Computed values

Formula; Case; Functional; Remark; ΔE_r averaged over coverage from 0 to this value [eV]
silicon (111) surface, initially bare with a (2×2) adatom and rest-atom structure, with 3.9 × 10¹⁴ H atoms/cm² adsorbed; reaction H(g) → H(surface), A = 1.53 nm² per surface cell; r2SCAN+rVV10; this method missed its lab check on metals; -3.23